DFT results

compound & symmetry & method & ε_misfit on Ge(001) (best match with symmetry retained) [%] \\
\hline
ZnTh(BO₃)₂ & P4̄n2 & r2SCAN meta-GGA & 1.4 \\
SrZn(CO₃)₂ & P4̄n2 & r2SCAN meta-GGA & 0.9 \\